## a-InGaZnO4 (6.9 OH/nm²), band of the Hf-O stretch of OH bonded to Ga and Hf (one mode per cell) at the reacting site after the step O-H* + HfCl4 → O-HfCl3* + HCl, 1.2 nm² cell
DFT (PBEsol) results
remark: such values missed their lab check in r2SCAN+rVV10; one small patch, and a learned potential made the glass; the product may have lower forms
harmonic vibrational frequency: 450 cm-1

## hydroxylated monoclinic HfO2(001), with 7.6 bridging OH per nm², band of the bend of OH bonded to two Hf (the 2nd highest in wavenumber of 3 such; 4 modes per cell), 1.1 nm² cell
DFT (PBEsol) results
remark: such values missed their lab check in r2SCAN+rVV10
intensity-weighted average harmonic wavenumber: 708 cm-1

## rhombohedral perovskite AlLaO3, H at an interstitial site adjacent to an Al vacancy, charge -2, C1 symmetry, local vibrational mode: the only one, mainly a stretch of O-H
HSE06 at r²SCAN's lattice results
remark: the structure changed as it relaxed
harmonic frequency: 3550 cm-1

## α-cristobalite SiO2(101) surface with 4.9 single silanol groups per nm², band of the O-H stretch of hydrogen-bonded OH bonded to Si (the higher in wavenumber of 2 such; one mode per cell) at the reacting site before the step Sn-O-H* + HfCl4 → Sn-O-HfCl3* + HCl (earlier: SnCl4 binds at O-H and loses Cl as HCl, then H2O replaces the grafted group's Cl with OH, releasing HCl (three times)), 1.6 nm² cell
r²SCAN+rVV10 results
remark: such values missed their lab check in r2SCAN+rVV10
harmonic vibrational frequency: 3420 cm-1
harmonic wavenumber after deuteration (H → D): 2497 cm-1

## AlN, H at an interstitial site adjacent to substitutional Mg on the Al site, charge 0, Cs symmetry, local vibrational mode: the 3rd highest of 3, a bend or wag of H across its bond to N
DFT (r2SCAN) results
harmonic frequency: 1002 cm-1

## 2H-MoS2 [P63/mmc], H at an interstitial site adjacent to substitutional Re on the Mo site, 2H polytype, at the measured lattice, charge 0, Cs symmetry, local vibrational mode: the highest of 3, mainly a stretch of S-H
DFT (r2SCAN) results
harmonic frequency: 2179 cm-1
harmonic frequency with the defect's H replaced by D: 1561 cm-1
harmonic LVM frequency with S-34 replacing one S-32 atom located 1.39 Å from the defect's H atom: 2177 cm-1

## 2H-WS2 [P63/mmc], C on S's site next to a vacancy of W, 2H polytype, at the measured lattice, charge -2, C1 symmetry, local vibrational mode: the highest of 4
DFT (PBEsol) results
harmonic frequency: 765 cm-1

## Ru(0001) with no preadsorbed species, band of the antisymmetric C-H stretch of CH2 bonded to N and Ru (one mode per cell) at the reacting site after the step NMe2* → MeN=CH2* + H* (earlier: NMe2 is adsorbed alone), 1.0 nm² cell
r²SCAN+rVV10 results
remark: such values missed their lab check in r2SCAN+rVV10; the product may have lower forms
harmonic vibrational frequency: 2997 cm-1
anharmonic frequency (Morse estimate): 2856 cm-1
harmonic wavenumber after deuteration (H → D): 2224 cm-1

## monoclinic ZrO2 [P21/c], substitutional N on the O site adjacent to substitutional Al on the Zr site, charge +3, at a 3-fold site of O, C1 symmetry, local vibrational mode: the highest of 2, mainly a stretch of O-N
DFT (r2SCAN) results
remark: its lab check passed, but had no case like this
harmonic frequency: 1249 cm-1
harmonic vibrational frequency (72-site supercell, single k-point): 1262 cm-1
harmonic frequency ω with nitrogen-15 substituted for the defect's nitrogen-14 atom: 1225 cm-1
harmonic LVM frequency with one ¹⁶O located 1.30 Å from the defect N replaced by ¹⁸O: 1223 cm-1

## Mo(110) with no preadsorbed species, band of the torsion of CH3 bonded to three Mo (mixed with the rock of CH3 bonded to three Mo; one mode per cell) at the reacting site before the step Me* + H* → CH4 (earlier: CH4 dissociates at a bond to H), 1.1 nm² cell
rev-vdW-DF2 results
remark: such values missed their lab check in r2SCAN+rVV10
harmonic vibrational frequency: 457 cm-1

## GaN, native N interstitial adjacent to substitutional Fe on the Ga site, charge 0, Cs symmetry, local vibrational mode: the 3rd highest of 4, in a phonon gap
PBEsol at r²SCAN's lattice results
remark: its lab check passed, but had no case like this
harmonic frequency: 471 cm-1

## otherwise H-covered Si(110), band of the Si-H stretch of SiH bonded to three Si (2 modes per cell) at the reacting site after the step Br* + H* → HBr(g) (at two bonded surface atoms (Ge-Br and Ge-H)), 1.3 nm² cell
r²SCAN+rVV10 results
remark: the product may have lower forms
intensity-weighted average harmonic wavenumber: 2141 cm-1
anharmonic frequency (Morse estimate): 2061 cm-1
harmonic wavenumber after deuteration (H → D): 1540 cm-1

## β-Si3N4(0001) with 6.0 NH2 and 6.0 NH per nm², band of the symmetric N-H stretch of NH2 bonded to Si (one mode per cell) at the reacting site after the step N-H* + HfI4 → N-HfI3* + HI, 1.5 nm² cell
rev-vdW-DF2 results
remark: such values missed their lab check in r2SCAN+rVV10; the product may have lower forms
harmonic vibrational frequency: 3395 cm-1

## 4H-SiC, substitutional Mg on the Si site adjacent to substitutional B on the Si site, 4H polytype, charge -1, C1 symmetry, local vibrational mode: the highest of 3, mostly of atoms other than the defect's B, in a phonon gap
RPBE at r²SCAN's lattice results
remark: its lab check passed, but had no case like this; the ground state's spin is unsure
harmonic frequency: 714 cm-1

## Ir(111) with no preadsorbed species, band of the antisymmetric deformation of CH3 bonded to N (mixed with the umbrella of CH3 bonded to N; the higher in wavenumber of 2 such; 16 modes per cell) at the reacting site after the step Ti(NMe2)4 → Ti(NMe2)3* + NMe2*, 1.0 nm² cell
rev-vdW-DF2 results
remark: such values missed their lab check in r2SCAN+rVV10; the product may have lower forms
intensity-weighted average harmonic wavenumber: 1429 cm-1

## OH-terminated α-Al2O3(0001) with 15.3 bridging OH nm⁻², band of the scissor of CH2 bonded to two C (mixed with the antisymmetric deformation of CH3 bonded to C; one mode per cell) at the reacting site after the step O-H* + Si(nPr)Cl3 → O-Si(nPr)Cl2* + HCl, 1.4 nm² cell
r²SCAN+rVV10 results
remark: such values missed their lab check in r2SCAN+rVV10; the product may have lower forms
harmonic vibrational frequency: 1499 cm-1